DFT results

crystal, symmetry, system, method, result
Nb2W6Mn, P-3m1, (11-21) surface, r2SCAN, work function 4.30 eV
AuRuF7, P212121, -, r2SCAN+rVV10, formation energy -1.65 eV per atom
TiV₄W₃, P-4m2, "double counting: fixed, bands: r2scan, kelvin: 600", "r2SCAN+DMFT at 600 K with a fixed double counting, paramagnetic", paramagnet's gap by DMFT 0.0 eV; mass enhancement by DMFT 1.22; paramagnet's largest lasting local moment along one axis by DMFT 0.38 μB
MgCoS₂, Pna2₁, -, r2SCAN+rVV10, calculated least direct gap 1.51 eV